According to r²SCAN, Zr2Si3C5 (R3m) has a harmonic average of the effective mass of holes over crystal directions of 0.239 m₀.
At the AM05 level, La3YO6 (P3m1) shows a harmonic average of the effective mass of holes over crystal directions of 2.119 m₀.
According to GGA-PBEsol, FeS2 (Pnnm) (on the lattice of FeSe2) (remark: doubtful: the gap is so narrow that the bands may be inverted) has a harmonic average of the effective mass of holes over crystal directions of 1.855 m₀.
At the GGA-PBE level, cubic BaTiO3 (Pm-3m) (-4.5% (110) biaxial strain) (remark: doubtful) shows a harmonic average of the effective mass of holes over crystal directions of 0.560 m₀.
According to GGA-PBEsol, Sc3Al2InN6 (P31m) (same cell size and shape as Ga3Al2InN6) has a harmonic average of the effective mass of holes over crystal directions of 1.880 m₀.
At the rev-vdW-DF2 level, ZrSnS3Se (P3m1) (+1.5% (0001) biaxial strain, out-of-plane dimension fixed) shows a harmonic average of the effective mass of holes over crystal directions of 0.326 m₀.
At the r2SCAN+rVV10 level, HfZr2O6 (C2) (uniaxial [100] strain of -1.2%) (remark: doubtful) shows a harmonic average of the effective mass of holes over crystal directions of 2.469 m₀.
According to PBEsol+D3, Sn2S3Se (P3m1) (remark: doubtful) has a harmonic average of the effective mass of holes over crystal directions of 0.609 m₀.
At the WC level, MgS3 (P-421m) shows a harmonic average of the effective mass of holes over crystal directions of 0.619 m₀, a C11 of 102.9 GPa, a C12 of 62.74 GPa, a C13 of -0.27 GPa and a C33 of 20.75 GPa.
At the GGA-PBE level, cubic perovskite AlBiO3 (remark: doubtful) shows a harmonic average of the effective mass of holes over crystal directions of 1.258 m₀.
According to GGA-PBE, cadmoindite (CdIn2S4) has a harmonic average of the effective mass of holes over crystal directions of 1.002 m₀. In the lab, CdIn2S4 (Fd-3m) shows a hole mass of 0.3 m_e.
According to LDA, anatase-type ZrO2 (I41/amd) (-1% biaxial strain in the (110) plane) (remark: doubtful) has a harmonic average of the effective mass of holes over crystal directions of 1.673 m₀.
According to optB88-vdW, W2Se3S (Cm) (+3% biaxial strain in the (100) plane, other dimensions held) has a harmonic average of the effective mass of holes over crystal directions of 0.761 m₀, an E_strain of 26.09 meV atom⁻¹ and an average of the two in-plane principal stresses (tension taken as positive) of 6.339 GPa.
At the r2SCAN+rVV10 level, Mn2STe (Pm) (ε = +1.5% along [100], all other strain components zero) shows a harmonic average of the effective mass of holes over crystal directions of 0.786 m₀ and a maximum local spin moment of 4.111 Bohr magnetons.
At the GGA-PBEsol level, Mg2GeO2Se2 (Cm) shows a harmonic average of the effective mass of holes over crystal directions of 1.180 m₀.
At the TASK level, MoSTe (R3m) (at 1 GPa) shows a harmonic average of the effective mass of holes over crystal directions of 0.728 m₀.
According to PBE+D3(BJ), MoSSe (P-6m2) has a harmonic average of the effective mass of holes over crystal directions of 0.790 m₀.
At the GGA-PBE level, fluorite-type SrCl2 (Fm-3m) (-1% biaxial strain in the (001) plane) shows a harmonic average of the effective mass of holes over crystal directions of 1.080 m₀, an E_strain of 1.389 meV atom⁻¹ and an average of the two in-plane principal stresses (tension taken as positive) of -0.775 GPa.
According to LDA, Ge2SiN4 (Cc) (+1.5% (100) biaxial strain) (remark: doubtful) has a harmonic average of the effective mass of holes over crystal directions of 1.404 m₀.
According to GGA-PBEsol, BaPbHfZrO6 (Pmmm) (remark: doubtful) has a harmonic average of the effective mass of holes over crystal directions of 0.556 m₀.
At the GGA-PBEsol level, CaCdZnSe3 (P3m1) shows a harmonic average of the effective mass of holes over crystal directions of 0.493 m₀.
At the GFN1-xTB (tight binding) level, SnSi5C6 (P3m1) (at 4.5 GPa) shows a harmonic average of the effective mass of holes over crystal directions of 1.232 m₀.
At the LDA level, Y2Ga2AlInN6 (P1) (uniaxial [001] strain of +0.75%) shows a harmonic average of the effective mass of holes over crystal directions of 1.545 m₀, an E_strain of 0.299 meV atom⁻¹ and a stress along the uniaxial loading direction (positive for tension) of 1.028 GPa.
According to SCAN, BrF3 (Cmc21) has a harmonic average of the effective mass of holes over crystal directions of 1.946 m₀.
At the GLLB-SC level, Mg5Cd3Se8 (P222) shows a harmonic average of the effective mass of holes over crystal directions of 0.498 m₀.
According to GGA-PBE, CdZnTe2 (P3m1) (-0.5% (0001) biaxial strain) has a harmonic average of the effective mass of holes over crystal directions of 0.185 m₀, an E_strain of 0.460 meV atom⁻¹ and an average of the two in-plane principal stresses (tension taken as positive) of -0.386 GPa.
At the WC level, hexagonal La2O3 (P-3m1) (-3% biaxial strain in the (0001) plane, other dimensions held) shows a harmonic average of the effective mass of holes over crystal directions of 1.181 m₀.
According to GGA-PBEsol, HfZrS4 (P-3m1) (-3% uniaxial strain along [1-100]) has a harmonic average of the effective mass of holes over crystal directions of 0.422 m₀.
At the GGA-PBEsol level, ScGaO3 (C2/m) (remark: doubtful) shows a harmonic average of the effective mass of holes over crystal directions of 1.329 m₀.
At the WC level, Ba3Al2TiO8 (Cm) (remark: doubtful) shows a harmonic average of the effective mass of holes over crystal directions of 3.111 m₀.
According to GGA-PBEsol, Mg4PbSiO8 (F-43m) (+3% (111) biaxial strain) (remark: doubtful) has a harmonic average of the effective mass of holes over crystal directions of 2.309 m₀.
At the TASK level, WSeTe (P63mc) (+2% uniaxial strain along [11-20], other dimensions held) shows a harmonic average of the effective mass of holes over crystal directions of 0.785 m₀.